First-principles data

Task: estimate the r2SCAN meta-GGA result for the (110) surface of tetragonal TiTa2 in I4/mmm (13.9 Å thin film).
Answer: E_vac − E_F 4.72 eV

Task: estimate the r²SCAN+SOC result for the (100) surface of tetragonal ZrAu2 in I4/mmm (8.9 Å thin film).
Answer: E_vac − E_F 4.17 eV

Q: What does r²SCAN+rVV10 give for the (010) surface of SrCuMnTe3 in P21/m (8.3 Å film)?
A: The E_vac − E_F is 4.59 eV.

Task: estimate the HSE06 hybrid DFT result for the (110) surface of tetragonal ScAg4 in I4/m (13.8 Å thin film).
Answer: E_vac − E_F 4.14 eV

Q: What does HSE06 hybrid DFT give for the (001) surface of tetragonal Ta2Cr in I4/mmm (4.8 Å thin film) (remark: doubtful)?
A: The E_vac − E_F is 3.65 eV.

Q: What does vdW-DF2 give for the (101) surface of tetragonal Sr2PdGa10 in I4/mmm (8.6 Å thin film)?
A: The E_vac − E_F is 3.87 eV.

Task: estimate the r²SCAN+D3(BJ) result for the (101) surface of Hf5Te4 in I4/m (7.0 Å film).
Answer: E_vac − E_F 3.82 eV

Q: What does DFT (PBEsol) give for the (101) surface of tetragonal La3Cu2 in I4/mmm (3.6 Å thin film)?
A: The E_vac − E_F is 2.73 eV.

Task: estimate the r2SCAN meta-GGA result for the (110) surface of Ti4Ta4W3 in C2/m (13.4 Å film).
Answer: E_vac − E_F 4.36 eV

Task: estimate the r²SCAN+SOC result for the (001) surface of HfTi4C2N3 in C2/m (4.8 Å film).
Answer: E_vac − E_F 3.93 eV

Q: What does HSEsol give for the (110) surface of Sc2NiAl in P4/mmm (4.5 Å film)?
A: The E_vac − E_F is 3.53 eV.

Q: What does DFT (PBEsol) give for the (001) surface of Rh4InSe8 in F-43m (10.5 Å film)?
A: The E_vac − E_F is 5.20 eV.

Task: estimate the DFT (PBEsol) result for a (100)-oriented slab of ZrNb2C2 (thickness t ≈ 10 Å (ordered-cell indices), B substitution at the outermost C sites).
Answer: E_vac − E_F 4.08 eV

Q: What does DFT-LDA give for a phosphorus atom occupying a tellurium lattice site (PTe) (site 1 of 6) in a sheet of Sc2BiSbTe6 (site fraction 1/12) (remark: doubtful)?
A: The E_vac − E_F is 6.00 eV.

Task: estimate the r2SCAN meta-GGA result for a (100)-oriented slab of SrPtAuSn2 (thickness t ≈ 9 Å (ordered-cell indices), Ge substitution at the outermost Sn sites).
Answer: E_vac − E_F 4.01 eV

Task: estimate the HSE06 hybrid DFT result for the (10-11) surface of trigonal SrSn2Ge2 in P-3m1 (10.6 Å thin film).
Answer: E_vac − E_F 3.96 eV